orthorhombic TaCo<sub>3</sub> (Pmmn) | r²SCAN+rVV10 | calculated bandgap energy 0.00 eV
trigonal AlGeS<sub>3</sub> (P-31m) | rev-vdW-DF2 | calculated bandgap energy 1.55 eV